rVV10 run on C16H11BrO (#14), P = 3 GPa (remark: doubtful: the cell isn't fully relaxed) finished: hole mass (harmonic mean over directions) = 2.871 m_e
r2SCAN meta-GGA run on LaY2Lu3O9 (Cm) (remark: doubtful) finished: hole mass (harmonic mean over directions) = 2.278 m_e
r2SCAN meta-GGA run on CsIrS2 (#160) finished: hole mass (harmonic mean over directions) = 0.933 m_e, shear modulus (Hill average) = 41.74 GPa, Young's modulus (Hill average) = 105.9 GPa, elastic constant C11 = 161.3 GPa, elastic constant C12 = 54.54 GPa
r2SCAN meta-GGA run on Ba2GaO6Ta (#225) (remark: doubtful) finished: hole mass (harmonic mean over directions) = 1.299 m_e
GLLB-SC run on Br2GeI (#12), P = 2 GPa finished: hole mass (harmonic mean over directions) = 1.988 m_e
mBJ run on ordered BeZnS0.5Te1.5 (#25), P = 2 GPa finished: hole mass (harmonic mean over directions) = 0.386 m_e, median energy of the optical transitions = 5.787 eV
DFT-LDA run on CaS2Sn (#227) finished: hole mass (harmonic mean over directions) = 0.484 m_e
PBEsol+D3 run on AlGa2P3 (#8), P = 2 GPa finished: hole mass (harmonic mean over directions) = 0.315 m_e
MS2 run on h-BN, (0001) biaxial strain, ε = -3% (remark: doubtful) finished: hole mass (harmonic mean over directions) = 0.962 m_e
optB88-vdW run on Ba3In2O6 (#139), -0.75% [100] uniaxial strain finished: hole mass (harmonic mean over directions) = 1.008 m_e
MS-B86bl run on BrOY (#166) finished: hole mass (harmonic mean over directions) = 3.031 m_e
GGA-PBEsol run on KNaSr2Cl6 (R3), -0.8% biaxial strain in the (10-10) plane (remark: doubtful) finished: hole mass (harmonic mean over directions) = 1.499 m_e
r2SCAN meta-GGA run on Bi3O16SbV4 (#3), +1.6% (100) biaxial strain, out-of-plane dimension fixed (remark: doubtful) finished: hole mass (harmonic mean over directions) = 1.401 m_e
revTPSS run on C2SiZr (#156) finished: hole mass (harmonic mean over directions) = 0.285 m_e
DFT-LDA run on CsHgAlF6 (P312) (remark: doubtful) finished: hole mass (harmonic mean over directions) = 6.128 m_e
DFT-LDA run on Ca2ClN (#166) (remark: doubtful) finished: hole mass (harmonic mean over directions) = 2.048 m_e